Calculated properties

1. BaAu2VSe4 in I222, (010) surface, 7.8 Å film: PBEsol density of states within about 0.2 eV of the Fermi level 0.388 states/eV per atom, spin polarisation near the Fermi level 99.96 %, largest spin moment on one atom 1.047 μB
2. HfMgAs₂, slab cut parallel to the (112̄0) plane, about 8 Å thick (on the ordered crystal's own axes), with P for the outermost As: LDA work function 4.43 eV
3. Al₂Ti₈C₃N₃ in P3̄m1: mBEEF (remark: doubtful: it includes the strain energy of another functional's geometry) energy of formation -1.22 eV per atom
4. Cr₂FeSe₄ in C2/m: r2SCAN+rVV10 largest spin moment on one atom 3.463 μB [experiment: ordered moment 3.4 μB (monoclinic, for Fe, neutron diffraction)]
5. Zn₂Rh₃Sr in P6/mmm: PET-OMat-S (machine-learned potential) elastic constant C44 53.06 GPa, Poisson's ratio (Hill average) 0.295, longitudinal speed of sound in a polycrystal 4.737 km/s, transverse speed of sound in a polycrystal 2.553 km/s, elastic Debye temperature 324.3 K
6. SnIn₅Sb₃Te in P1, Mg on the In site (site 5 of 5), 1 in 15: PBEsol substitution energy -0.15 eV
7. GaZn₂AgSe₄ in Fmm2: PBEsol hole mass (harmonic mean over directions) 0.203 m_e
8. Zn3Cd5SeTe7 in Pmm2: r2SCAN mean distance from Cd to its 4 nearest neighbours 2.807 Å